DFT results

orthorhombic germanium dioxide in Pbca, #61, temperature: 500
functional: r2SCAN meta-GGA
max. principal κL (500 K, BTE, r2SCAN): 12.18 W m⁻¹ K⁻¹
directionally averaged lattice thermal conductivity κl at 500 K for a monoisotopic composition (Peierls–Boltzmann equation, r2SCAN): 12.15 W m⁻¹ K⁻¹
four-phonon scattering fraction for heat-carrying modes at 500 K from the Boltzmann transport equation with r2SCAN: 3.6 %
Λ50 at 500 K (phonon BTE, r2SCAN): 35.4 nm
κph,a (500 K, r2SCAN BTE): 11.57 W m⁻¹ K⁻¹
component of the lattice thermal conductivity tensor along b at 500 K (DFT-r2SCAN, BTE): 12.11 W m⁻¹ K⁻¹